Computed values

Zr₆Hf₃N (Cmc2₁) was studied in r2SCAN, where its average volume of hafnium atoms by Bader partitioning equals 25.0 Å³, its average volume of zirconium atoms by Bader partitioning equals 20.8 Å³ and its average volume of nitrogen atoms by Bader partitioning equals 11.7 Å³.